DFT results

When the band of the Si-H stretch of SiH bonded to three Si (one mode per cell) at the reacting site after the step Ge2H6(g) → Ge2H5* + H* (at neighbouring atoms of two dimers in one row (bare Si and bare Si)) on (2×1) reconstruction of clean Si(001) (2.4 nm² cell) is calculated with rev-vdW-DF2 (remark: the product may have lower forms), the harmonic vibrational wavenumber ν̃ is 2056 1/cm.